With rev-vdW-DF2, we obtain for an ordered monolayer of the carboxylic acid C8H8O2 (R-COOH → RCOO* + ½ H2, R = benzyl) on bare Co(0001) (3.17 molecules per nm², 1 per cell) (remark: not checked against measurements; uncertain by about 0.2 μB) a change in the ferromagnetic slab's spin moment on coating of 0.0 μB per molecule.
With optB88-vdW on rev-vdW-DF2 geometries, we obtain for an ordered monolayer of the thiol C12H23F3S (R-SH → RS* + ½ H2, R = 12,12,12-trifluorododecyl) on bare Ni(111) (4.81 molecules per nm², 1 per cell) (remark: not checked against measurements; uncertain by about 0.2 μB) a change in the ferromagnetic slab's spin moment on coating of -0.5 μB per molecule.